Simulation summary

- PtTh2N2 (P-3m1): r2SCAN+D4 cell volume per atom 20 Å³ per atom
- Pd2Sn3 (P63/mmc), (10-11) face: DFT-r2SCAN work function φ 4.4 eV
- Pd2SbTe6 (R-3): r2SCAN+rVV10 ΔEf -0.2 eV/atom
- Sc4O4(OH)2Se (R-3m): G0W0 with spin-orbit coupling theoretical band gap 2.8 eV
- In5Te4Se4 (P2/m): r2SCAN+rVV10 volumetric mass density 5.75 g/cm3, decomposition energy ΔEd (compound minus competing phases) 76 meV per atom, cohesive energy 3.08 eV/atom, electronic DOS g(EF) 0.29 per eV per atom
- MgAlB6 (Cmce): DFT-HSE06 theoretical smallest direct gap 1.20 eV
- Co3Al2Si (P-3m1), (11-20) face: DFT-r2SCAN E_surf 2.1 J/m²
- Na5Al32Ge4 (P4mm): r2SCAN+rVV10 ΔEf 0.0 eV/atom